Compound; System; Method; Remark; Result
amorphous HfO2 surface bearing 6.7 OH groups per nm²; "reaction Hf(NMe2)4 → HfC8H24N4(H)* (in which the surface's O-H bond parts, with what it took from the surface in brackets; Hf(NMe2)4 = tetrakis(dimethylamido)hafnium) at a full inhibitor layer of p-toluidine (bound by toluidine + OH* → C7H8N* + H2O; 4.2 per nm²), less one molecule per cell,, 1.19 nm² cell, gas at 10 Pa"; transition-state theory on optB88-vdW//r2SCAN+rVV10; "not checked against measurements; one patch of a glass that a learned potential made; with estimated vibrations"; "Arrhenius activation energy Ea with the adsorbed state as initial state, T = 250 °C 0.58 eV; lg(k/s⁻¹) for the reaction starting from the adsorbed state, 250 °C 3.5; log10(k_rev/s⁻¹) at 250 °C 9.7; base-10 logarithm of the per-site forward rate in s⁻¹ at 250 °C, assuming no reverse reaction -1.3"
bare W(110); "reaction [C8H17S]* + Mo(CO)6 → [C8H17S]Mo(CO)5* + CO at a full inhibitor layer of 1-octanethiol (bound by OctSH → C8H17S* + ½ H2; 6.1 per nm²), 1.48 nm² cell, gas at 10 Pa"; transition-state theory on optB88-vdW//r2SCAN+rVV10; "not checked against measurements; from a constrained structure, not a true saddle; with estimated vibrations"; "Arrhenius activation energy Ea with the adsorbed state as initial state, T = 250 °C 5.11 eV; lg(k/s⁻¹) for the reaction starting from the adsorbed state, 250 °C -39.2; log10 of the reactive sticking probability at 250 °C -52.8"
bare (100) face of TiN; "reaction [C2H4S2]H* + Ru(EtCp)2 → [C2H4S2]Ru(EtCp)* + EtCpH (Ru(EtCp)2 = bis(ethylcyclopentadienyl)ruthenium) at a full inhibitor layer of 1,2-ethanedithiol (bound by ethanedithiol → C2H5S2* + ½ H2; 3.4 per nm²), 1.78 nm² cell, gas at 10 Pa"; transition-state theory on optB88-vdW//r2SCAN+rVV10; "not checked against measurements; an unconfirmed saddle; other bonds change too; the reference layer relaxed to a lower form; with estimated vibrations"; "Arrhenius activation energy Ea with the adsorbed state as initial state, T = 250 °C 2.32 eV; lg(k/s⁻¹) for the reaction starting from the adsorbed state, 250 °C -8.9; log10(k_rev/s⁻¹) at 250 °C 1.7; log10 of the reactive sticking probability at 250 °C -17.9"
amorphous SiO2 with 4.1 OH per nm²; "reaction [C4H10O2Si]H* + Ru(EtCp)2 → [C4H10O2Si]Ru(EtCp)* + EtCpH (Ru(EtCp)2 = bis(ethylcyclopentadienyl)ruthenium) at a full inhibitor layer of butyltrihydroxysilane (bound by Si(nBu)(OH)3 + H* → SiC4H11O2* + H2O; 2.8 per nm²), less one molecule per cell,, 1.45 nm² cell, gas at 10 Pa"; transition-state theory on HSE06-D3(BJ)//r2SCAN+rVV10; "not checked against measurements; an unconfirmed saddle; one patch of a glass that a learned potential made; the slab has a lower form; with estimated vibrations"; "Arrhenius activation energy Ea with the adsorbed state as initial state, T = 250 °C 2.33 eV; log10(k_rev/s⁻¹) at 250 °C 4.5; log10 of the reactive sticking probability at 250 °C -20.1"
clean (0001) surface of ruthenium; "reaction C11H19O2* + H2 → Hthd + H* at a full inhibitor layer of 2,2,6,6-tetramethyl-3,5-heptanedione (enol) (bound by Hthd → C11H19O2* + ½ H2; 1.9 per nm²), 1.57 nm² cell, gas at 10 Pa"; transition-state theory on optB88-vdW//r2SCAN+rVV10; "r2SCAN+rVV10 missed its lab check on layers' densities and losses; a barrierless path may exist"; "Arrhenius activation energy Ea with the adsorbed state as initial state, T = 250 °C 0.58 eV; lg(k/s⁻¹) for the reaction starting from the adsorbed state, 250 °C 6.1; log10(k_rev/s⁻¹) at 250 °C 6.3; log10 of the reactive sticking probability at 250 °C -5.8"